Calculated properties

Q: What does r2SCAN+rVV10 give for CF2 adsorbed on amorphous SiO2 with 2.1 OSiMe3 and 2.1 OH per nm² (coverage 0.69 per nm², intact) (remark: one small patch, and a learned potential made the glass; the surface is metastable, as it has a lower form; at best metastable, as a reacted form is lower in r2SCAN+rVV10)?
A: The deformation energy of the surface is 0.08 eV, the deformation energy of the adsorbate is 0.00 eV, the interaction energy of the deformed adsorbate and surface is -0.41 eV, the nonlocal dispersion term of the adsorption energy is -0.18 eV, the zero-point energy change on adsorption is 0.04 eV and the highest harmonic wavenumber of the adsorbate is 1232 cm-1.

Q: What does r2SCAN+rVV10 give for SiH2(NMe2)2 adsorbed on bare Si(100), with buckled dimers (p(2×2)) (intact molecule, surface coverage 0.85 nm^-2) (remark: partly dissociated, with a bond stretched by over 18%)?
A: The deformation energy of the surface is 1.03 eV, the deformation energy of the adsorbate is 4.87 eV, the interaction energy of the deformed adsorbate and surface is -8.56 eV and the nonlocal dispersion term of the adsorption energy is -0.58 eV.

Q: What does r2SCAN+rVV10 give for atomic N adsorbed on amorphous HfO2 with 6.7 F per nm² (coverage 0.84 per nm²) (remark: one small patch, and a learned potential made the glass; the surface is metastable, as it has a lower form; a bond of the surface opens)?
A: The deformation energy of the surface is 2.08 eV, the interaction energy of the deformed adsorbate and surface is -3.71 eV, the nonlocal dispersion term of the adsorption energy is -0.08 eV, the zero-point energy change on adsorption is 0.11 eV and the highest harmonic wavenumber of the adsorbate is 1107 cm-1.